Relaxed structures from a DFT study of an O vacancy near the interface of Al2O3 on As-terminated In0.5Ga0.5As(001)

They can include metastable forms and reference structures, such as a clean host or a free molecule. Learned potentials proposed many of the starting structures, and made any amorphous part.

A periodic cell (Al116As112Ga48H8In48O161), relaxed in HSE06:
493
Lattice="11.849 11.7451 0 -11.849 11.7451 0 -0.5169 -0.4714 31.2563" pbc="T T T"
As 4.181 4.762 0.208
As -10.92 12.477 0.229
As 0.933 12.479 0.226
As -3.901 13.825 0.169
As 7.941 13.808 0.235
As 4.153 16.475 0.202
As -3.724 7.741 0.267
As -3.724 19.488 0.28
As -1.199 4.843 0.395
H 5.279 5.799 0.391
As -1.184 16.605 0.4
H 5.251 17.513 0.378
As 0.668 6.507 0.491
As 0.684 18.264 0.499
As -8.391 9.36 0.642
As 3.465 9.364 0.634
As -2.237 9.691 0.637
As 9.608 9.696 0.649
In -6.057 8.728 1.542
In 5.793 8.734 1.547
In -0.032 14.515 1.546
In -0.041 2.764 1.556
Ga -9.18 11.495 1.612
Ga 2.668 11.49 1.611
In -6.107 14.704 1.632
Ga -3.299 11.742 1.749
In 5.731 14.703 1.665
Ga 8.532 11.755 1.753
Ga 2.638 5.741 1.891
Ga -2.84 5.937 1.87
In -0.141 8.617 1.879
Ga 2.636 17.475 1.906
Ga -2.834 17.685 1.877
In -0.141 20.37 1.883
As -7.713 13.085 2.998
As 4.128 13.076 3.01
As -4.464 4.414 3.113
As 10.093 13.147 3.108
As -1.759 13.158 3.096
As -4.46 16.153 3.103
As 4.193 7.215 3.179
As -4.6 10.181 3.197
As 7.25 10.182 3.205
As 4.196 18.954 3.18
As 1.43 4.128 3.278
As 1.4 10.144 3.297
As 1.423 15.867 3.289
As 1.403 21.893 3.302
As -1.699 7.3 3.509
As -1.694 19.048 3.514
In -6.188 11.682 4.629
In 5.662 11.678 4.638
Ga -3.156 14.585 4.59
Ga 8.697 14.583 4.59
In 5.723 5.729 4.676
Ga 2.808 8.652 4.686
In -0.26 11.629 4.654
In 11.594 11.63 4.664
Ga -8.989 14.484 4.675
Ga 2.855 14.479 4.683
In 5.721 17.476 4.687
Ga 2.809 20.396 4.684
In -0.118 5.652 4.76
Ga -3.194 8.761 4.768
Ga 8.655 8.763 4.771
In -0.12 17.398 4.766
As -7.712 10.174 6.138
As 4.134 10.172 6.142
As -10.421 13.046 6.121
As 1.421 13.04 6.121
As -4.527 13.109 6.081
As 7.323 13.111 6.084
As -1.812 4.248 6.157
As 4.182 4.224 6.159
As -4.561 7.232 6.162
As 1.452 7.187 6.169
As -1.804 10.2 6.198
As 10.047 10.199 6.203
As -1.814 15.991 6.159
As 4.18 15.967 6.163
As 1.455 18.933 6.171
As -4.561 18.974 6.157
In -0.165 2.787 7.589
Ga 2.799 5.711 7.613
Ga -3.168 5.763 7.613
In -6.127 8.715 7.637
In -0.181 8.669 7.608
In 5.722 8.711 7.635
Ga -9.082 11.599 7.636
Ga 2.763 11.597 7.638
Ga -3.176 11.667 7.615
Ga 8.674 11.668 7.617
In -6.08 14.53 7.643
In -0.167 14.53 7.591
In 5.768 14.529 7.646
Ga -3.17 17.507 7.613
Ga 2.799 17.455 7.615
In -0.179 20.414 7.61
As -4.52 4.297 9.101
As 1.408 4.27 9.071
As -1.799 7.223 9.088
As 4.14 7.195 9.07
As -10.441 10.13 9.102
As 1.404 10.129 9.104
As -4.518 10.185 9.089
As 7.33 10.183 9.088
As -7.697 13.067 9.104
As -1.779 13.094 9.071
As 4.149 13.067 9.104
As 10.072 13.095 9.07
As -4.52 16.041 9.101
As 1.407 16.013 9.071
As 4.141 18.94 9.07
As -1.798 18.966 9.088
In -0.194 -0.126 10.547
Ga -3.125 2.828 10.533
Ga 2.78 2.814 10.546
In -0.222 5.714 10.54
In -0.196 11.619 10.549
Ga -3.124 14.572 10.534
Ga 2.779 14.559 10.547
In -0.222 17.456 10.54
In 5.703 5.746 10.574
Ga 2.77 8.627 10.553
Ga -3.156 8.718 10.57
Ga 8.693 8.717 10.568
In -6.094 11.619 10.601
In 5.754 11.618 10.599
In 5.703 17.491 10.576
Ga 2.771 20.371 10.553
As 1.38 1.385 11.995
As -4.549 7.231 12.013
As 1.363 7.169 12.008
As -7.666 10.064 11.996
As 4.182 10.066 11.996
As 10.079 10.177 12.048
As 1.379 13.13 11.998
As -4.485 13.15 12.023
As 7.362 13.15 12.021
As 1.363 18.912 12.008
As -4.549 18.976 12.011
As -1.768 4.226 12.051
As 4.129 4.259 12.063
As -1.77 10.178 12.051
As -1.767 15.969 12.053
As 4.128 16.004 12.064
Ga -9.058 11.598 13.315
Ga 2.791 11.599 13.318
Ga -3.195 5.718 13.416
Ga -3.195 17.462 13.415
Ga 2.673 5.68 13.501
In -0.187 8.661 13.503
Ga -3.092 11.733 13.499
Ga 8.757 11.733 13.495
Ga 2.672 17.424 13.503
In -0.188 20.403 13.5
In -0.168 2.799 13.6
In -6.101 8.65 13.594
In 5.749 8.651 13.591
In -0.168 14.544 13.605
In -6.056 14.59 13.55
In 5.791 14.589 13.551
As -10.427 10.246 14.818
As 1.422 10.249 14.823
As -7.706 13.004 14.796
As 4.142 13.005 14.803
As 4.01 7.141 14.94
As -1.874 7.153 14.873
As -4.449 10.271 14.899
As 7.401 10.272 14.896
As -1.875 18.897 14.873
As 4.01 18.883 14.943
As -1.717 1.349 15.145
As 1.383 4.25 15.144
As -4.542 4.418 15.058
As -4.542 16.165 15.056
As -1.717 13.094 15.15
As 1.383 15.994 15.15
Ga -3.068 8.783 16.315
Ga 8.779 8.782 16.314
Ga -9.007 8.873 16.294
Ga 2.845 8.873 16.295
In -6.228 11.553 16.375
In 5.625 11.551 16.376
Ga -9.067 14.277 16.42
Ga 2.781 14.276 16.428
Ga -3.147 2.939 16.473
In -0.325 5.796 16.485
Ga -3.151 14.686 16.474
In -0.33 17.54 16.489
In 5.509 5.73 16.567
In -11.935 11.519 16.604
In -0.084 11.521 16.612
In 5.511 17.472 16.571
As -5.275 7.977 17.515
As 0.737 7.992 17.502
As 6.575 7.977 17.515
As 0.734 19.738 17.5
H -3.423 12.079 17.733
H 8.432 12.077 17.734
As -9.724 12.315 17.775
As 2.125 12.319 17.791
As -4.532 13.114 17.763
As 7.323 13.112 17.766
As -7.277 15.271 17.754
As 4.574 15.264 17.764
As -1.206 9.477 17.917
As -7.161 9.601 17.869
As 4.69 9.601 17.87
As -1.209 21.224 17.913
As -1.854 4.513 18.252
As -1.86 16.258 18.258
H 1.053 7.696 18.954
H 1.051 19.446 18.953
Al 3.012 3.95 19.441
Al 3.011 15.693 19.447
O -2.254 11.509 19.744
O 1.413 4.663 19.76
O -4.964 5.9 19.831
O 9.601 11.507 19.75
O 1.41 16.402 19.758
O -4.965 17.641 19.826
Al -0.159 3.745 19.869
Al -4.932 7.843 19.91
Al 6.921 7.84 19.91
Al -0.166 15.488 19.869
O -0.004 1.959 19.96
Al -3.209 5.714 19.979
O -0.008 13.701 19.973
Al -3.214 17.453 19.998
Al -10.278 12.795 20.071
Al 1.564 12.788 20.09
O -4.908 9.613 20.196
O 6.945 9.612 20.194
Al -4.392 13.486 20.191
Al 7.468 13.483 20.194
O -7.332 12.095 20.31
O 4.517 12.091 20.328
O -3.073 7.489 20.404
O -3.074 19.228 20.409
Al -1.445 1.052 20.504
O -2.715 2.335 20.524
Al -3.523 10.673 20.518
Al 8.332 10.669 20.521
Al -1.458 12.799 20.503
O -2.726 14.083 20.523
O 3.826 5.163 20.559
Al -6.23 10.817 20.613
Al 5.625 10.813 20.621
O -9.099 14.236 20.635
O 3.824 16.907 20.566
O 2.748 14.24 20.664
O -5.756 14.536 20.707
O 6.1 14.532 20.712
Al -7.353 13.704 20.763
Al 4.503 13.704 20.766
Al -6.37 5.746 20.877
Al 5.48 5.743 20.873
O -4.733 11.909 20.943
O 7.122 11.907 20.947
Al 2.132 17.583 21.044
Al 2.143 5.834 21.052
O -6.396 7.51 21.089
O 5.458 7.509 21.086
O -10.721 11.621 21.274
O 1.124 11.613 21.292
O 2.644 7.513 21.424
O 2.632 19.264 21.402
O -0.691 3.855 21.598
O -3.096 4.958 21.606
O 0.403 6.376 21.608
O -0.706 15.607 21.594
O -3.117 16.703 21.631
O 0.391 18.129 21.596
Al -2.015 8.252 21.67
Al -2.014 19.986 21.672
O -0.314 20.63 21.846
O -0.311 8.873 21.86
O -2.714 9.884 21.881
O 9.133 9.874 21.883
Al -2.506 3.32 22.018
Al -7.709 8.315 22.005
Al 4.158 8.303 22.024
O -7.125 10.033 22.007
O 4.737 10.025 22.019
Al -2.525 15.063 22.021
O -1.343 0.747 22.282
O -1.359 12.493 22.282
O -5.601 5.124 22.403
Al 1.086 7.839 22.399
Al 0.64 10.388 22.379
O -5.618 16.87 22.403
Al 1.079 19.595 22.38
Al 0.641 22.144 22.361
O 2.005 4.755 22.509
O -7.435 14.389 22.493
O 4.419 14.401 22.5
Al -5.675 15.072 22.459
Al 6.184 15.068 22.461
O 1.991 16.51 22.501
Al 0.205 4.974 22.636
O 7.8 14.297 22.648
Al 0.19 16.73 22.627
O -4.061 14.287 22.652
Al 2.715 14.942 22.719
Al 2.732 3.196 22.759
Al -3.92 5.887 22.921
O -2.588 7.17 22.989
O -9.927 9.394 23.025
O 1.92 9.384 23.046
Al -3.947 17.636 22.954
O -2.561 18.897 22.996
Al -2.123 10.87 23.221
Al 9.733 10.851 23.226
Al -0.423 1.85 23.332
O 1.255 2.428 23.315
Al -0.432 13.6 23.32
O 1.242 14.177 23.288
Al -7.068 10.967 23.574
Al 4.796 10.976 23.577
O -1.74 2.997 23.675
O -7.752 7.716 23.711
O 4.123 7.694 23.731
O 5.892 12.495 23.743
O -1.751 14.748 23.673
O -0.453 10.729 23.826
O -5.966 12.461 23.765
O -0.44 22.479 23.818
O -3.391 11.774 24.021
O 8.47 11.77 24.017
Al -4.407 13.234 24.039
Al 7.471 13.228 24.016
O 1.257 7.268 24.092
O -8.315 12.256 24.125
O 3.542 12.251 24.113
O 1.236 19.035 24.078
O 7.099 7.09 24.208
O -0.39 5.155 24.323
O -4.768 7.025 24.252
O -5.738 14.862 24.296
O 6.122 14.897 24.313
O -0.405 16.913 24.314
O -3.526 4.848 24.383
O -5.734 9.977 24.357
O 6.131 10.017 24.372
Al 4.636 13.684 24.428
O -3.556 16.59 24.427
Al -9.277 8.561 24.549
O -2.818 9.435 24.522
O 9.054 9.446 24.521
Al -7.196 13.664 24.471
O 3.246 3.291 24.629
Al -3.052 7.713 24.628
Al 2.592 8.546 24.56
O 3.221 15.035 24.604
Al -3.04 19.469 24.618
Al 5.418 7.144 24.794
Al -6.47 7.172 24.781
O -8.097 9.961 24.839
O 3.765 9.957 24.843
Al -1.884 4.286 24.896
Al -4.16 10.443 24.939
Al -1.889 16.036 24.893
O -0.015 1.4 25.009
Al 7.711 10.448 24.958
O -0.011 13.141 24.985
Al -5.172 4.642 25.093
Al 1.541 2.384 25.21
Al 1.537 14.13 25.19
Al -5.15 16.247 25.19
O 5.176 5.438 25.323
Al 0.844 6.052 25.326
O 5.098 17.213 25.256
Al 0.82 17.826 25.312
Al -11.979 11.463 25.395
Al -0.125 11.469 25.397
Al -8.833 11.44 25.668
Al 3.023 11.439 25.663
Al 3.627 4.598 25.828
O -3.986 13.392 25.829
O 7.894 13.41 25.808
Al 3.589 16.347 25.799
O 2.509 5.892 25.948
O -10.498 10.742 25.94
O 1.354 10.74 25.942
O 2.474 17.641 25.937
O -2.266 6.973 25.952
Al -6.544 9.826 25.975
Al 5.316 9.83 25.982
O -2.279 18.73 25.96
O 1.006 3.685 26.239
O 0.991 15.42 26.225
O -6.541 8.074 26.315
O 5.328 8.072 26.314
O 2.23 8.432 26.314
O -9.378 13.043 26.285
O 2.462 13.04 26.269
O -6.878 13.706 26.291
O 4.937 13.719 26.253
O 2.218 20.177 26.306
O -1.986 3.448 26.446
O -1.979 15.189 26.437
O -1.508 11.822 26.498
O 10.325 11.791 26.481
Al -2.331 1.665 26.602
O -4.757 10.23 26.577
O 7.109 10.233 26.591
Al -2.366 13.414 26.587
Al 6.55 14.087 26.748
O 6.815 15.849 26.742
O -4.986 15.718 26.835
O 0.317 6.689 26.906
O -7.444 11.085 26.866
O 4.418 11.1 26.865
O 0.3 18.444 26.896
Al -5.276 13.92 26.996
Al -1.244 7.534 27.233
Al -1.253 19.285 27.24
O -0.706 9.241 27.258
Al 1.136 9.549 27.338
O -0.707 20.988 27.264
Al 1.131 21.294 27.335
O 3.503 15.592 27.444
O 3.527 3.844 27.469
Al 2.157 6.986 27.467
Al -8.33 13.77 27.532
Al 3.495 13.773 27.523
Al 2.139 18.726 27.462
Al 1.112 3.639 27.978
Al -6.658 7.605 28.049
Al 5.202 7.608 28.049
Al -1.23 10.815 27.981
Al 10.622 10.818 27.983
Al 1.097 15.387 27.963
Al -4.158 10 28.231
Al -2.16 3.704 28.299
Al -5.099 4.845 28.342
O 3.83 6.517 28.262
Al 7.685 10.012 28.255
O -2.648 13.732 28.338
Al -2.182 15.476 28.273
O 3.817 18.263 28.251
O -2.48 1.931 28.369
O -5.27 6.578 28.431
O 6.577 6.57 28.435
O -3.444 8.456 28.379
O 8.392 8.461 28.396
O -11.39 11.119 28.376
O 0.456 11.11 28.383
O 6.892 13.768 28.413
Al -5.089 16.588 28.364
O 1.868 2.117 28.619
Al -7.115 11.178 28.626
Al 4.749 11.214 28.627
O 1.844 13.861 28.603
O 1.772 20.185 28.648
O -0.494 4.087 28.673
O 1.686 5.261 28.714
O 1.781 8.441 28.651
O -2.823 11.129 28.675
O 9.043 11.112 28.705
O -0.513 15.824 28.667
O 1.669 17.008 28.703
O -3.39 4.91 28.751
O -1.502 6.743 28.821
O -7.16 9.146 28.781
O 4.705 9.15 28.775
O -3.38 16.684 28.765
O -1.499 18.496 28.831
O -7.36 13.05 28.878
O 4.448 13.075 28.887
Al 3.593 4.883 28.984
O -5.321 11.144 28.984
O 6.542 11.171 28.999
Al 3.601 16.623 28.966
Al -3.406 6.85 29.093
Al -3.953 12.547 29.106
Al -3.404 18.605 29.11
O -8.879 11.03 29.178
O 2.977 11.032 29.17
Al 7.987 12.547 29.191
O -6.377 15.779 29.227
O 5.418 15.834 29.205
Al -0.086 5.714 29.341
Al -10.301 12.193 29.346
Al 1.551 12.192 29.34
Al -0.096 17.449 29.353
Al -8.804 9.267 29.585
Al 3.063 9.274 29.577
Al -6.083 14.036 29.605
Al 5.662 14.093 29.682
H -2.357 9.445 30.461
H -2.357 21.186 30.473
